First-principles data

crystal	case	functional	shortest H-Ru distance (adsorbate H, surface Ru) [Å]
H adatom on Ru(10-15) at an initial EtCp coverage of 1.8 nm⁻²	1.69 nm² cell	rev-vdW-DF2	1.87